First-principles data

Calculations on a Mo-on-In substitution complexed with a F interstitial defect in c-indium oxide (minimum-energy configuration at every charge state) with r²SCAN (remark: one charge would lose its carrier to a band; not checked against measurements) yield a transition level above valence band (+1/0) of 1.97 eV, a pressure coefficient of the transition level's height above the valence band (+1/0) of -1 meV/GPa and a pressure coefficient of the transition level's depth below the conduction band (+1/0) of 35 meV/GPa.
Calculations on a vanadium-on-Ga substitution in ordered Ga₀.₂₅Al₀.₇₅P (P-43m) (ordered alloy) with r²SCAN with HSE06 band edges (remark: this method missed its lab check) yield a highest stable charge of 1 e and a lowest stable charge of -1 e.
With HSE06, we obtain for a Sr-on-Hf substitution complexed with a Ti-on-Hf substitution in monoclinic hafnium oxide (charge -1, spin 1/2, about C1 symmetry, nucleus: Sr with 7 O at 2.27 to 2.55 Å, part of the defect, 4.45 Å from the atom with the most spin) (remark: this charge is never the stable one; the isotropic part lacks core polarization) a principal ⁸⁷Sr hyperfine value (smallest in size) of -5.71 MHz, a principal ⁸⁷Sr hyperfine value (middle in size) of -5.74 MHz and a principal ⁸⁷Sr hyperfine value (largest in size) of -12.1 MHz.
With rev-vdW-DF2//r²SCAN+rVV10, we obtain for the etch step (*N)GeF3 + HF(g) → *NH + GeF4(g) (HF breaking the last Ge-N back bond; once the site has reacted with 2 HF; Ge in place of the reacting Si atom; the site also has a dative bond to *NH; the site also has a dative bond to *NH2) on β-Si₃N₄(0001) with NH₂ and NH coverages of 6.0 and 6.0 nm⁻² (computational cell spanning 1.50 nm² in the surface plane) (remark: not checked against measurements; the reference surface relaxed to a lower form) an adsorption energy before reaction (negative if bound) of -0.67 eV.
Calculations on C diffusion along the coincidence interface of Mo(110) with bcc Ta(110) (9:8 lattice match, 19.5° rotation, strains of 1.1% and 1.1% in Ta) with RPBE (remark: the same calculation in r2SCAN missed its lab check; an idealized interface; metastable, as the host can rebuild around the defect; the defect probably lies lower away from the interface; an atom of the conductor has entered the other material) yield an activation energy including any defect formation (along [-111]) of 1.30 eV, an activation energy including any defect formation (along [1-12]) of 1.30 eV, an activation energy in the easiest direction minus the bulk's of 0.06 eV and an activation energy in the easiest direction minus the bulk's, plus the segregation energy of -1.09 eV.
Calculations on gaseous CoCl(NH2) (name: amidochlorocobalt) with binary-encounter-Bethe (BEB) theory on Hartree-Fock orbitals with an ωB97M-V threshold (remark: not checked against measurements) yield a total electron-impact ionization cross section at 10 eV of 0.0390 Å² and a total electron-impact ionization cross section at 12 eV of 0.363 Å².
With r²SCAN ΔSCF on r²SCAN+rVV10 geometries, we obtain for a surface O atom (bonded to Si, and to Si of the adsorbate; level with the adsorbate-free surface's top heavy atom) beside the adsorbed product of the step O-SiH(NMe2)2* + O3 → O-SiH(NMe2)(NMeCH2-OOOH)* (earlier: SiH(NMe2)3 binds at O-H and loses NMe2 as HNMe2) on α-cristobalite SiO₂(101) with 4.9 Q³ silanols/nm² (adsorbate coverage of 0.61 per nm²) (remark: its lab check passed, but had no case like this; the product may have lower forms) a core-level O 1s binding energy (from the vacuum level of the adsorbate-free surface, calibrated to one measured line) of 537.78 eV, a core-level O 1s binding-energy shift (relative to the substrate's own line) of -0.20 eV, an initial-state part of the O 1s shift (relative to the substrate's own line) of -0.10 eV and a final-state (screening) part of the O 1s shift (relative to the substrate's own line) of -0.10 eV.
With RPBE-D3(0) on r²SCAN+rVV10 geometries, we obtain for one B atom on a free-standing hexagonal BN monolayer with one N atom and its three nearest neighbours removed and each of the 6 pore-edge atoms saturated by one H (where the atom lands) (remark: bonds of the sheet break open) a net spin moment of 1 μB.